Simulation summary

According to r2SCAN, ZnGa<sub>2</sub>Se<sub>3</sub>S (Cm) has an electron effective mass of 0.17 m_e. At the r2SCAN level, strontium gallium niobium oxide (Sr<sub>2</sub>GaNbO<sub>6</sub>) (I4/m) (remark: doubtful) shows an electron effective mass of 1.48 m_e.